Crystal, Space group, Case, Theory, Result
RuIrO4, Cmmm, -, r2SCAN, a 6.335 Å; unit-cell parameter b 6.340 Å; lattice parameter c 3.137 Å
Nb8Pd, I4/mmm, "neutral niobium-site vacancy (14-fold site), 27-atom simulation cell", r2SCAN, density of states within about 0.4 eV of the Fermi energy 0.916 states/eV per atom
MgAu2ZnAl, P3m1, "neutral zinc-on-magnesium antisite, 30-atom supercell, referenced to the pure elements", PBEsol, formation energy E_f 0.67 eV
Pd4SeS3, P-1, -, PET-MAD-S 1.6 (machine-learned potential), cell volume per atom 18.0 Å³ per atom